Formula	Symmetry	Case	Method	Remark	Isotropic hyperfine coupling constant of ¹⁷⁷Hf [MHz]	¹⁷⁷Hf anisotropic hyperfine parameter b (A∥ = a + 2b) [MHz]
monoclinic HfO2	-	Y–Cu defect pair (Y_Hf–Cu_i), charge -1, spin 1/2, about C1 symmetry, nucleus: Hf with 7 O at 2.08 to 2.27 Å and 1 Cu at 2.70 Å, 2.7 Å from the atom with the most spin	hybrid DFT (HSE06)	hardly checked against measurements for such a metal; this charge is never the stable one; the orbital term is left out, and may be large; the isotropic part lacks core polarization	-1.13	4.25
HfZrO4	Pc	Sr on Hf's site next to a vacancy of O, polar orthorhombic phase, Hf and Zr in alternate (001) planes, charge -1, spin 1/2, on the O site with 2 Hf and 1 Zr at a mean 2.11 Å, about C1 symmetry, nucleus: Hf with 6 O at 2.03 to 2.22 Å, 3.59 Å from the atom with the most spin	r²SCAN on HSE06 geometries	the isotropic part lacks core polarization	70.1	8.88